Calculated properties

SiH3 adlayer on the Si-terminated WSi2(112) surface (tetragonal phase), A = 1.24 nm²; rev-vdW-DF2 (remark: the surface itself rearranges); eΦ at an adsorbate coverage of 8.0 per nm²: 4.88 eV; adsorbate Bader charge, averaged over the adlayer, at 8.0 adsorbates/nm²: -0.03 e
pseudomorphic Pd on bare θ-TaN(0001), ending in Ta, 1 monolayer; r²SCAN+rVV10 (remark: the slab's magnetism may be an artefact); workfunction: 3.71 eV; shortest adlayer–Ta(substrate) interatomic distance, first adlayer: 2.68 Å; net Bader charge per atom of the first layer: -0.53 e; absolute Hirshfeld spin moment per atom of the top layer: 0.00 Bohr magnetons; surface-layer d-band centre with respect to the Fermi level: -2.83 eV
pseudomorphic Ir on clean TaC(100), 2 ML coverage; r²SCAN+rVV10; workfunction: 5.69 eV; shortest adlayer–C(substrate) interatomic distance, first adlayer: 2.00 Å; net Bader charge per atom of the first layer: -0.08 e; absolute Hirshfeld spin moment per atom of the top layer: 0.00 Bohr magnetons; surface-layer d-band centre with respect to the Fermi level: -1.94 eV
Al(CH3) on Ir(211), A = 1.09 nm²; rev-vdW-DF2; eΦ at an adsorbate coverage of 0.9 per nm²: 5.41 eV; adsorbate Bader charge, averaged over the adlayer, at 0.9 adsorbates/nm²: 1.38 e; eΦ at an adsorbate coverage of 2.7 per nm²: 5.24 eV; adsorbate Bader charge, averaged over the adlayer, at 2.7 adsorbates/nm²: 1.38 e; eΦ at an adsorbate coverage of 3.7 per nm²: 5.18 eV; adsorbate Bader charge, averaged over the adlayer, at 3.7 adsorbates/nm²: 1.37 e
CO(ads) layer on TaN(10-11) (ε phase, N-term.), A = 1.12 nm²; rev-vdW-DF2 (remark: the surface itself rearranges; at best metastable in rev-vdW-DF2; a forced packing, past saturation); eΦ at an adsorbate coverage of 15.2 per nm²: 6.17 eV; adsorbate Bader charge, averaged over the adlayer, at 15.2 adsorbates/nm²: -0.25 e
an adlayer of CH3C on Si-terminated C54-TiSi2(111), 1.36 nm² cell; rev-vdW-DF2 (remark: the surface itself rearranges; lies above a mixture of thinner and denser layers in rev-vdW-DF2); eΦ at an adsorbate coverage of 5.9 per nm²: 3.95 eV; adsorbate Bader charge, averaged over the adlayer, at 5.9 adsorbates/nm²: -1.70 e
elemental ruthenium (P63/mmc), unsupported nanowire of diameter 0.64 nm with its axis along [0001], made, 10 atoms per unit cell; PBEsol on rescaled r²SCAN geometries (remark: this method missed its lab check on elements' work functions); WF: 4.52 eV
columbium (Im-3m), unsupported nanowire of diameter 0.75 nm with its axis along [111], made, 7 atoms per unit cell; DFT (r2SCAN) (remark: this method missed its lab check on elements' work functions; magnetic here, unlike the bulk, perhaps spuriously); WF: 3.75 eV
one Ru atom on free-standing graphene with a six-atom hole (one ring) whose 6 rim atoms each carry one H, where it lands, in a periodic sheet of 72 atoms; r²SCAN+rVV10; φ on the metal-atom side: 3.87 eV
NiAl(110) surface carrying 4.3 adsorbed chlorine atoms per nm², with no adsorbates beforehand, cell area 0.92 nm²; r²SCAN+rVV10 (remark: this method missed its lab check on level shifts); work function (WF): 4.90 eV; change in work function from the unmodified surface: 0.03 eV
elemental rhodium (Fm-3m), substrate-free layer, 0.4 nm thick, parallel to the (110) plane, 3 monolayers; PBEsol on rescaled r²SCAN geometries (remark: this method missed its lab check on elements' work functions); WF: 4.49 eV
initially bare Cu(100), after adsorbing 3.9 Cl per nm², 1.01 nm² cell; rev-vdW-DF2//r²SCAN+rVV10 (remark: r2SCAN+rVV10 missed its lab check on level shifts); work function (WF): 5.07 eV; change in work function from the unmodified surface: 0.32 eV
IrAl (Pm-3m), free-standing 1.53 nm diameter [110] nanowire, 58 atoms per repeat, as Al29Ir29; DFT (r2SCAN) (remark: this method missed its lab check on elements' work functions; magnetic here, unlike the bulk, perhaps spuriously); WF: 4.49 eV
single Ga atom on freestanding graphene with a H-terminated four-atom hole (one C and its three neighbours), one H on each of 6 rim atoms, as-landed position, N_sheet = 74 with PBC; r²SCAN+rVV10; φ on the metal-atom side: 4.24 eV
platinum (Fm-3m), unsupported nanowire of diameter 1.72 nm with its axis along [110], made, 43 atoms per unit cell; r²SCAN on rescaled PBEsol geometries (remark: this method missed its lab check on elements' work functions); WF: 5.58 eV
single Ga atom on freestanding monolayer 1H-TaS2 with a V_Ta defect, as-landed position, N_sheet = 47 with PBC; rev-vdW-DF2; φ on the metal-atom side: 5.60 eV